First-principles data

Task: estimate the PBE0-D3(BJ)//ωB97X-D3(BJ) result for the gas-phase dissociative electron attachment e⁻ + W(O)Me → WO + CH3⁻ (remark: not checked against measurements; a ground state's spin is unsure).
Answer: thermochemical threshold at 0 K 2.99 eV

Task: estimate the rev-vdW-DF2 + harmonic transition-state theory result for outward diffusion of O at the Rh(111) surface (1.8 O atoms/nm², from its most stable site up to 2.15 Å deep to that on the surface).
Answer: decadic logarithm of the 200 °C rate coefficient in s⁻¹ 8.3, decadic logarithm of the 300 °C rate coefficient in s⁻¹ 9.2 and decadic logarithm of the 400 °C rate coefficient in s⁻¹ 9.8

Task: estimate the ωB97X-D3(BJ) result for gaseous IrF2Cl⁺ (quartet, cation of: chlorodifluoroiridium) (remark: a ground state's spin is unsure).
Answer: Hirshfeld partial charge on iridium 0.86 e, net charge on each F atom from Hirshfeld population analysis -0.08 e, Hirshfeld partial charge on chlorine 0.30 e, Hirshfeld ρ<sub>s</sub>(Ir) 1.95, unpaired spin population on each fluorine from Hirshfeld analysis 0.28 and Hirshfeld ρ<sub>s</sub>(Cl) 0.50

Task: estimate the r²SCAN+rVV10 result for the reaction Si-N + H2O → Si-OH + H-N of one molecule with one Si-N bond in hydrogenated amorphous silicon carbonitride (a-SiCN:H, 39 at.% H, Si<sub>36</sub>N<sub>22</sub>C<sub>28</sub>H<sub>54</sub> cell) (product of attack at the Si of one SiN4 unit, on a typical 1.72 Å bond whose leaving N was shared by 3 Si at 120° and 127° to it) (remark: the glass is a bond-switching model; other bonds change too; the attacked bond doesn't fully break).
Answer: d(Si–N) between the attacked and leaving atoms 1.85 Å, r(Si_attacked–O_molecule) 1.96 Å, interatomic distance between the reacting molecule's O and the migrating H 1.98 Å and d(N_leaving–H_transferred) 1.03 Å

Q: What does ωB97M-V/SMD//B3LYP-D4 give for the second intermediate in the aqueous cleavage of the Si-O bond of Si(OSiH3)2Cl-OSiH3 (a cluster model of SiO2) by water (helped by H3PO4) (3 further explicit waters, etchant at 1 mol/L, associative path; at this point: adduct)?
A: The WBI(Si–O_leaving) is 0.55, the partial charge on the central Si from IAO population analysis is 1.79 e and the q<sub>IAO</sub>(leaving O) is -0.99 e.

Q: What does r²SCAN+rVV10//rev-vdW-DF2 give for the splitting of surface-bound NO into adsorbed nitrogen and oxygen atoms on W(110) (remark: the same calculation in rev-vdW-DF2 missed its lab check; the saddle has no imaginary mode on a rigid slab; the saddle is mainly another motion than the bond's breaking)?
A: The barrier height from the adsorbed reactant to the transition state is 0.00 eV.

Q: What does rev-vdW-DF2 on r²SCAN+rVV10 geometries give for one V atom on free-standing monolayer 1T-HfSe2 with two Se vacancies, one in each face and as close as they can be (remark: not checked against measurements; the top is a crossing of two electronic states; the empty opening is metastable; assumes that the spin changes freely)?
A: The barrier to cross the sheet from its landing position is 0.68 eV and the penetration barrier through the sheet from the most stable site is 0.83 eV.

Task: estimate the HSE06 result for a B dopant on a Zn site in zinc telluride (chemical potentials referenced to the elemental phases) (remark: not checked against measurements).
Answer: formation energy (E<sub>F</sub> = E<sub>g</sub>/2) 3.13 eV, favored charge state for the Fermi level at the gap center 1 e, E<sub>f</sub>(q = +1, E<sub>F</sub> = E<sub>VBM</sub>) 1.97 eV and E<sub>f</sub>(q = -1, E<sub>F</sub> = E<sub>VBM</sub>) 5.58 eV

Task: estimate the HSE06 result for a Mo<sub>i</sub> center in zinc(II) selenide (remark: a lower state may be missing; this method missed its lab check on levels).
Answer: E<sub>ZPL</sub> (hole capture, initial charge +1) 1.36 eV, lattice relaxation energy for hole capture by the +1 charge state 0.29 eV, average phonon energy for hole capture in charge state +1 24 meV, Huang–Rhys factor S (lower bound, hole capture, q = +1) 11.9, classical hole capture barrier (q = +1) 1.00 eV and vertical emission energy for radiative hole capture by the +1 state 1.07 eV

Q: What does transition-state theory on r²SCAN+rVV10 (no better than guessing on published processes) give for the initial uptake of ZrCl4 after the inhibitor (dimethylamino)trimethylsilane (100 Pa; a layer with a one-molecule gap in each cell wherever it stays) on clean TiN(100) vs. a-SiO<sub>2</sub> with 4.1 OH/nm² (precursor pressure of 10 Pa) (remark: this method missed its lab check on sticking probabilities; first steps on ideal surfaces, not a film's selectivity; one patch of a glass that a learned potential made; the slab has a lower form; this approach missed its lab check on selectivity; uptake on SiO2 may be too high; uptake on TiN(100) may be too high)?
A: The log₁₀ of the uptake-rate ratio of TiN(100) to SiO<sub>2</sub> at 150 °C is 1.4 and the log₁₀ of the uptake-rate ratio of TiN(100) to SiO<sub>2</sub> at 250 °C is 1.9.

Q: What does r²SCAN+rVV10 give for a top Ga atom (originally bonded to 3 F and 2 O) carrying 1 CH3CN on F-terminated β-Ga<sub>2</sub>O<sub>3</sub>(010) (11.6 F/nm²) (surface unit cell of 1.37 nm²) (remark: the surface is metastable, as it has a lower form)?
A: The Ga Bader charge is 2.10 e, the net Bader charge of all ligands is 0.16 e, the outward displacement of the Ga atom is 0.17 Å, the shortest Ga-surface bond distance, d<sub>min</sub> is 1.89 Å and the number of bonds anchoring the gallium atom to the surface that remain is 5.

Q: What does r²SCAN + spin-orbit coupling give for YRhSn (space group P-62m) (r2SCAN structure)?
A: The product of bulk resistivity and electron mean free path for current along a, with constant mean free path is 28.6 ×10⁻¹⁶ Ω m², the product of bulk resistivity and electron mean free path for current along c, with constant mean free path is 13.5 ×10⁻¹⁶ Ω m² and the ρ·λ (constant-MFP model, with ρ taken as 3/Tr σ) is 20.8 ×10⁻¹⁶ Ω m².

Q: What does DLPNO-CCSD(T)/CBS//B3LYP-D4 plus ωB97M-V/SMD solvation give for the NH<sub>3</sub>-assisted hydrolysis of the Si–Si bond in the silicon cluster model Si(OH)<sub>3</sub>-SiH<sub>3</sub> in aqueous solution (microsolvated by 3 extra waters, 1 mol/L etchant, associative route) (remark: this method missed its lab check)?
A: The Gibbs energy change ΔG for forming the prereaction complex from the separated reactants at 25 °C is 19.0 kJ/mol, the Gibbs energy of activation Δ‡G for TS1 measured from the isolated reactants (formation of the Si-O bond, 25 °C) is 73.4 kJ/mol, the ΔG of the first intermediate (adduct) vs. separated reactants at 25 °C is 54.7 kJ/mol, the Gibbs free energy of TS2 (Si–Si bond cleavage) relative to the separated reactants at 25 °C is 63.9 kJ/mol, the Gibbs free energy of the second intermediate (bond cleaved, new group on the central atom) relative to the separated reactants at 25 °C is 30.4 kJ/mol and the Gibbs energy ΔG of transition state 3 (hydrogen transfer step) with respect to infinitely separated reactants at 25 °C is 36.3 kJ/mol.

Q: What does transition-state theory on ωB97M-V//r²SCAN+rVV10 give for the reaction O-H* + SiMe2(nBu)(NMe2) → O-SiMe2(nBu)* + HNMe2 (SiMe2(nBu)(NMe2) = butyl(dimethylamino)dimethylsilane) on amorphous SiO2 with 4.1 OH per nm² (1.45 nm² cell, gas at 10 Pa) (remark: r2SCAN+rVV10 missed its lab check on sticking probabilities; one patch of a glass that a learned potential made; the slab has a lower form; with estimated vibrations)?
A: The activation energy for reaction out of the adsorbed state from the Arrhenius equation at 250 °C is 0.60 eV, the log10(k/s⁻¹) from the adsorbed state at 250 °C is 6.1, the decadic logarithm of the reverse reaction rate constant, k in s⁻¹, at 250 °C is 6.4 and the log10 of the reactive uptake coefficient at 250 °C is -2.9.

Task: estimate the ωB97M-V/SMD//B3LYP-D4 with no outer waters result for the uncharged aqueous species [Ce(OH)<sub>4</sub>(H<sub>2</sub>O)<sub>2</sub>] (singlet with a distorted octahedral ligand arrangement).
Answer: HOMO level -10.385 eV, E<sub>LUMO</sub> (possibly a diffuse state) -0.335 eV, Gibbs energy of solvation in a continuum solvent -211.7 kJ/mol and total dipole moment 13.01 D

Q: What does r²SCAN give for Ta (space group Im-3m) (in uniaxial strain normal to (100), lateral lattice held) (remark: past the first instability in r2SCAN)?
A: The σ<sub>true</sub> at 21% tensile strain is 30.4 GPa, the σ<sub>true</sub> at 24% tensile strain is 31.9 GPa, the σ<sub>true</sub> at 27% tensile strain is 32.8 GPa, the σ<sub>true</sub> at 30% tensile strain is 33.5 GPa, the σ<sub>true</sub> at 33% tensile strain is 33.6 GPa and the σ<sub>true</sub> at 36% tensile strain is 33.8 GPa.

Task: estimate the PBEsol result for O-deficient, N-doped monoclinic Hf<sub>0.5</sub>Zr<sub>0.5</sub>O<sub>2</sub> (P21/c), 9.38% of anion sites holding N and 4.69% of O sites empty for charge neutrality (fully relaxed, single Hf<sub>16</sub>Zr<sub>16</sub>O<sub>55</sub>N<sub>6</sub> SQS).
Answer: mean static dielectric constant at fixed strain 19.7, lowest eigenvalue of the clamped static dielectric tensor 16.9, second-largest principal static permittivity at constant strain 20.5 and ε<sub>max</sub>^S (static, largest principal value) 21.6

Q: What does r²SCAN on r²SCAN+rVV10 geometries give for a C atom (in C4MoO4; bonded to O and Mo, and to Ir of the surface) of reacted Mo(CO)6 (split into C4MoO4 (on Ir) and 2 × CO (on Ir)) on bare Ir(111) slab (areal coverage of 0.98 per square nanometer) (remark: other products may be lower)?
A: The ground-state QTAIM charge of C is 0.77 e, the C Bader charge (core-hole state, incl. hole charge) is 0.11 e and the adsorbate's uptake of Bader electrons in response to core ionisation (overstates the charge transfer) is 1.01.

Q: What does r²SCAN+rVV10 give for an N atom (bonded to 2 C and Si, and to Hf of the surface) of intact adsorbed trimethyl(pyrrolidino)silane on surface-hydroxylated m-HfO<sub>2</sub>(-111) (2.3 OH_t and 2.3 OH_br per nm²) (areal coverage of 0.76 per square nanometer)?
A: The d<sub>min</sub>(N–C) is 1.51 Å, the longest N–C bond is 1.52 Å, the bond distance R(N–Si) is 1.83 Å, the length of the N-Hf bond to the substrate is 2.51 Å and the vertical distance above the highest heavy atom of the adsorbate-free surface is 1.0 Å.

Task: estimate the HSE06 on r²SCAN geometries result for a Ga atom (bonded to 4 O; 3.78 Å from the defect) (the lower in coupling of 2 such) at an O vacancy (charge 0; the missing O was bonded to 2 In and 1 Ga; nearest metals Ga at 1.4 Å, In at 1.8 Å, In at 2.3 Å, Zn at 2.7 Å and Zn at 3.4 Å) in amorphous mixed oxide of indium, gallium and zinc in the atomic proportions 4:2:3 (remark: such values missed their lab check; a learned potential made the glass).
Answer: ⁷¹Ga C_Q 11.3 MHz

Q: What does harmonic transition-state theory on r²SCAN+rVV10//rev-vdW-DF2 give for the MoO(OH)I<sub>2</sub>* + H* → MoOI<sub>2</sub>* + H<sub>2</sub>O* step on the (111) surface of Mo (remark: the same calculation in rev-vdW-DF2 missed its lab check on barriers; a bond is so stretched that an adsorbate may be little more than its pieces; the barrier may be far too high, as the path may not begin at the reactant's lowest pose; probably too high; only an estimate, as no saddle converged)?
A: The log₁₀(k_−1/s⁻¹), reverse step, per site with θ = 1 for each reacting adsorbate, T = 300 °C is 2.1.

Q: What does ωB97M-V//ωB97X-D3(BJ) give for gaseous WCl4Br (name: bromotetrachlorotungsten)?
A: The contribution of tungsten 5d atomic orbitals to the molecular orbital holding the excess electron in the relaxed anion is 66 %, the contribution of chlorine 3p atomic orbitals to the molecular orbital holding the excess electron in the relaxed anion is 20 %, the contribution of bromine 4p atomic orbitals to the molecular orbital holding the excess electron in the relaxed anion is 10 % and the √⟨r²⟩ of the excess-electron orbital at the anion's equilibrium structure is 1.8 Å.

Task: estimate the PBE0-D3(BJ)/SMD//B3LYP-D4 result for the aqueous cleavage of the Sn-O bond of Sn(CH3)(OH)2-OSn(OH)2CH3 (a cluster model of a tin-oxo resist) by HF with H3O⁺ (3 further explicit waters, etchant at 1 mol/L, its parts already together, a path on which the metal first binds the new group) (remark: this method missed its lab check; includes the metal's uptake of water; the metal may hold too few waters; forms with a further bridge, which can be much lower, were left out).
Answer: Gibbs energy change ΔG for forming the prereaction complex from the separated reactants at 25 °C -47.6 kJ/mol, Gibbs energy of activation Δ‡G for TS1 measured from the isolated reactants (formation of the Sn-F bond, 25 °C) -18.0 kJ/mol, relative Gibbs energy ΔG of the intermediate (bond uncleaved, incoming non-water group bound to the metal, 25 °C, separated reactants as zero) -72.0 kJ/mol, relative free energy of TS2 at 25 °C (Sn-O cleavage, separated reactants taken as zero) -32.9 kJ/mol and Gibbs energy ΔG of the post-reactive complex relative to the reactants at infinite separation (25 °C) -52.7 kJ/mol

Task: estimate the r²SCAN+rVV10 result for Ce-doped monoclinic ZrO<sub>2</sub> (P21/c) with 12.5% of cation sites substituted (coherent with the (111) plane of the polar phase at +2% biaxial strain, in its own most stable orientation, one SQS supercell (Zr<sub>28</sub>Ce<sub>4</sub>O<sub>64</sub>)).
Answer: average Bader charge per Ce atom 2.40 e, average Bader charge per Zr atom 2.68 e and average Bader charge per O atom -1.32 e

Q: What does HSE06 on r²SCAN geometries give for an O atom (bonded to 3 In and 1 Zn; 2.78 Å from the defect) at an O vacancy holding two H (charge 0; as two H on metals; the missing O was bonded to 1 In, 1 Ga and 1 Zn; nearest metals Zn at 2.1 Å, In at 2.1 Å, Zn at 2.7 Å, Ga at 3.0 Å and Ga at 3.1 Å) in a-InGaZnO<sub>4</sub> (cooling rate 3 K/ps) (remark: such values missed their lab check; a learned potential made the glass)?
A: The nuclear quadrupole coupling constant C_Q of ¹⁷O is -2.09 MHz.

Q: What does r²SCAN on r²SCAN+rVV10 geometries give for a C atom (bonded to 3 H and N; C-N 1.44 Å; one of 4 alike) of intact adsorbed Sn(NMe2)4 on bare Ru(0001) (coverage 0.99 per nm²) (remark: partly dissociated, with a bond stretched by over 18%; at best metastable, as a reacted form is lower)?
A: The ground-state QTAIM charge of C is 0.37 e, the C Bader charge (core-hole state, incl. hole charge) is -0.76 e, the adsorbate's uptake of Bader electrons in response to core ionisation (overstates the charge transfer) is 0.58 and the CLS_max − CLS_min for C 1s over like atoms (initial state) is 0.08 eV.

Task: estimate the HSE06 on r²SCAN geometries result for an O atom (bonded to 1 Ga and 3 Zn; 3.45 Å from the defect) at interstitial H (charge -1; as H on metal; nearest metals Zn at 1.7 Å, Zn at 1.9 Å, Ga at 2.4 Å, Ga at 3.2 Å and Zn at 3.3 Å) in a-GaZnO (Ga:Zn = 1:1) (remark: such values missed their lab check; a learned potential made the glass; usually not the lowest form at this charge).
Answer: nuclear quadrupole coupling constant C_Q of ¹⁷O -3.01 MHz

Q: What does r²SCAN give for O interstitial in amorphous In-Ga-Zn-O (In:Ga:Zn = 4:1:1) (site whose relaxed q = 0 state is a peroxy group, bonds in Å: first O to Zn 2.04, In 2.20 and In 2.46, second O to In 2.10 and 2.35) (remark: a learned potential made the glass; not checked against measurements, and a related check on crystals missed; a single hole may be bound too weakly; one site in one model)?
A: The effective electron correlation energy (U) is -0.58 eV.

Task: estimate the r²SCAN+rVV10 result for a free-standing (110) slab of polar orthorhombic (Pca21) Hf<sub>0.5</sub>Zr<sub>0.5</sub>O<sub>2</sub> with 8 cation layers (c as the polar axis, Hf layers alternating with Zr layers, each surface carrying 1 adsorbed HF per 37 Å²) (remark: not checked against measurements; sensitive to the arrangement of H; the k-mesh can miss a band edge).
Answer: electron affinity from the bulk CBM, averaged over both surfaces 3.01 eV

Task: estimate the r²SCAN+rVV10 result for the (001) surface of brookite (Pbca) TiO2 (long axis a, with water at a chemical potential of -1.5 eV from a free molecule's energy at 0 K, lowest termination found) (remark: not checked against measurements).
Answer: water coverage 2.0 H2O per nm²

Task: estimate the r²SCAN+rVV10 result for monoclinic (P21/c) Hf0.5Zr0.5O2 with Be on 3.12% of the cation sites and compensating vacancies on 1.56% of the O sites (clamped to the polar phase's (111) plane at +2% biaxial strain, in its own lowest orientation, one quasi-random Zr16Hf15BeO63 cell).
Answer: average Bader charge per Be atom 1.76 e, average Bader charge per Hf atom 2.72 e, average Bader charge per Zr atom 2.68 e and average Bader charge per O atom -1.35 e

Q: What does rev-vdW-DF2//r²SCAN+rVV10 give for the reaction 1/2 H2(g) → H(surface) on initially bare Ge(100), with buckled dimers (p(2×2)), after adsorbing 1.6 H per nm² (1.28 nm² cell) (remark: r2SCAN+rVV10 missed its lab check on metals)?
A: The mean energy change of the reaction on going from zero to this coverage is -0.41 eV.